DFT results

| compound | space group | theory | result |
|---|---|---|---|
| Rb2I3BrF2 | I4mm | HSE06 | calculated band gap 2.25 eV |
| Al2CoCu | I4/mmm, No. 139 | PBEsol | volume 12.0 Å³ per atom |